PBE0 predicts that cubic scandium oxide (Ia-3) has a calculated bandgap energy of 6.5 eV. In the lab, Sc2O3 (Ia-3) shows a band gap of 5.7 eV.
r²SCAN+rVV10 predicts that BeZnSi2As4 (I-4) has a V/N of 20 Å³ per atom.
DFT (r2SCAN) gives Hg4SeS3 (Pmn21) a shear modulus G of 14 GPa and a tensile modulus of 39 GPa.
HSE06, as a correction to r²SCAN predicts that the (110) surface of TaON (C2/m) has an electron affinity (EA) from the HSE06 hybrid functional of 3.94 eV and a HSE06 ionisation potential (IP) of 7.34 eV.
r²SCAN+U predicts that a (121)-oriented orthorhombic yttrium manganite surface (on: anion) has an energy of adsorption E_ad of H bound to an anion of -1.53 eV.
DFT (r2SCAN) gives a (201)-oriented YGa6 surface (P4/nbm) a r²SCAN ΔE_ads(H) of -0.12 eV, a r²SCAN ΔE_ads(N) of -0.22 eV and a hydrogen adsorption energy minus nitrogen adsorption energy with the r2SCAN meta-GGA functional of 0.10 eV.
DFT (r2SCAN) predicts that ZrTiIr (Imma) has a degree of elongation of the equilibrium particle shape of 1.01, a flatness of the minimum-surface-energy crystal shape of 1.06, a percentage area of the main crystallographic form in the equilibrium habit of 31 %, an average surface energy γ_avg of the Wulff particle of 2.351 J m⁻², a nanoparticle formation energy (size 5 nm) of -0.518 eV atom⁻¹ and a particle sphericity from the Wulff construction of 0.97.
DFT (r2SCAN) predicts that Fe2Zn5 (R-3m) (remark: the magnetic order is undecided) has a highest magnetic moment on any atom of 2.87 Bohr magnetons, a J_s of 0.66 T, a magnitude of the spin polarisation P at the Fermi energy of 45 % and an E(lowest non-FM order) − E(FM) of 1 meV per magnetic atom.